Computed values

Q: What does PW6B95-D3(BJ)//ωB97X-D3(BJ) give for the gas-phase abstraction RhCl3 + SiCl3 → RhCl2 + SiCl4 (remark: the same calculation in ωB97M-V missed its lab check on transition metals' reaction enthalpies; a ground state's spin is unsure)?
A: The H(products) − H(reactants) at 298 K is -252.5 kJ/mol.